Calculated properties

When Ni₂AgIn(101̄0) surface in P3̄m1 (film thickness 5.8 Å) is calculated with r2SCAN+rVV10 (remark: doubtful: it includes the strain energy of another functional's geometry), the surface energy per unit area is 1.60 J m⁻².
When TaFeGe(112̄0) surface in P6₃mc (film thickness 8.1 Å) is calculated with PET-OMat-S (machine-learned potential), the surface energy per unit area is 1.92 J m⁻².
We ran r2SCAN meta-GGA on Os substituting for Fe in FeRhCu2 in I-4m2 (1 in 8) and found that its N(E) within ~0.4 eV of EF is 0.540 states/eV per atom, its spin polarization near the Fermi level is -26.22 %, its M_tot per cell is 27.88 Bohr magnetons and its largest atomic spin magnetic moment is 3.352 Bohr magnetons.
When MgYRh₂Sn₂ in C2/m is calculated with PET-OMat-S (machine-learned potential), the mean atomic volume is 20.4 Å3/atom.
When the (100) surface plane of gallium sesquioxide (Ga₂O₃) in Pbcn (film thickness 3.7 Å) is calculated with vdW-DF-cx (remark: doubtful: it includes the strain energy of another functional's geometry), the surface energy per unit area is 1.65 J m⁻².
When the (100) surface of ZrCoPt2 in I4/mmm (5.8 Å film) is calculated with AM05, the work function φ is 3.98 eV.
When Li2CdCoN2 in Cm is calculated with SevenNet-l3i5 (machine-learned potential), the Hill-averaged shear modulus GH is 23.77 GPa, the E_Hill is 64.07 GPa, the C11 is 147.1 GPa, the C12 is 95.55 GPa, the C13 is 32.39 GPa and the C33 is 79.50 GPa.
When SrPuO4 in R-3m is calculated with HSE06 hybrid DFT (remark: doubtful), the N(E) within ~0.2 eV of EF is 0.189 states/eV per atom and the spin polarization near the Fermi level is 100 %.
We ran DFT (PBEsol) on Nb₅Mo₄ in P3̄m1 (remark: without LO-TO splitting) and found that its highest phonon wavenumber at q = 0 (without LO–TO splitting) is 249 1/cm.
We ran r2SCAN meta-GGA on AuAgIn₄(101) surface in P4/mmm (film thickness 15.1 Å) and found that its surface energy per unit area is 0.64 J m⁻².
We ran r2SCAN meta-GGA on As substituting for Se in Zn3S2Se in P3m1 (1 in 4) and found that its lattice constant a is 3.853 Å, its cell parameter along the c axis is 9.582 Å, its average of the 4 shortest interatomic distances from the doping site is 2.394 Å and its volumetric strain based on volume per atom is -0.209 %.
We ran HSE06 hybrid DFT on KAuS₃ in C2/c and found that its calculated max. energy gap near EF is 2.740 eV and its calculated gap between the highest occupied and lowest unoccupied levels is 2.740 eV.
When substitutional Si on the Ga site (SiGa) (site 1 of 3) in MnGa in R3̄m (1 of 13 replaced) is calculated with BEEF-vdW (remark: doubtful), the M_tot per cell is 30.88 Bohr magnetons.
We ran vdW-DF-cx on I substituting for S (site 6 of 6) in Mo3ReS6Te2 in P1 (1 in 12) and found that its N(E) within ~0.4 eV of EF is 0.258 states/eV per atom.
We ran DFT (PBEsol) on Sc₃Ta₂NbC₆(010) surface in C2/m (film thickness 14.3 Å) and found that its work function φ is 3.85 eV.
We ran EAM (force field) on TiPt5Au3 in Imm2 and found that its transverse elastic wave velocity in the polycrystal is 1.345 km s⁻¹ and its Debye temperature derived from elastic moduli is 180.9 K.